Calculated properties

Calculations on trigonal S2 Se4 Sn2 Zr1 (P3m1) with rVV10 (remark: without LO-TO splitting) yield an ω_max(Γ) of 307 1/cm. With SevenNet-0 (machine-learned potential), we obtain for monoclinic In2 Se2 Te2 Zn1 (C2) (remark: without LO-TO splitting) an ω_max(Γ) of 174 1/cm. With PET-MAD-S 1.6 (machine-learned potential), we obtain for rhombohedral Al1 Bi1 F6 (R-3) (at 12 GPa) (remark: without LO-TO splitting) an ω_max(Γ) of 641 1/cm. With r2SCAN meta-GGA, we obtain for triclinic Cd2 Mg1 O6 Zn3 (P1) (remark: without LO-TO splitting) an ω_max(Γ) of 552 1/cm. With GGA-PBEsol, we obtain for Zr2TaC3 (P-3m1) (remark: without LO-TO splitting) an ω_max(Γ) of 643 1/cm. Calculations on B2 RhAl (+2% uniaxial strain along [110]) with AM05 (remark: without LO-TO splitting) yield an ω_max(Γ) of 309 1/cm. With SG4, we obtain for cubic Cd1 Cl3 Fr1 (Pm-3m) (+2.25% shear strain between [110] and [001]) (remark: without LO-TO splitting) an ω_max(Γ) of 223 1/cm. Calculations on orthorhombic Co1 La2 Mn1 Si6 (Amm2) with GGA-PBEsol (remark: without LO-TO splitting) yield an ω_max(Γ) of 401 1/cm.